- In$_{2}$N$_{5}$Sc$_{2}$Y (#160), neutral yttrium-on-indium antisite defect (site 1 of 2), 30-atom cell, μ$_{i}$ = μ$_{i}$(pure element): TPSS (remark: doubtful: it includes the strain energy of another functional's geometry) formation energy -3.86 eV